DFT results

- tetragonal Sc3Rh2Ag (P4/mmm, no. 123): vdW-DF2 (remark: doubtful) average DOS within approximately ±0.2 eV of the Fermi level 0.615 states/eV per atom
- tetragonal MgGa3 (P4/mmm, no. 123): DFT-LDA average DOS within approximately ±0.2 eV of the Fermi level 0.340 states/eV per atom, mean magnitude of the group velocity on the Fermi surface 12.92 10⁵ m/s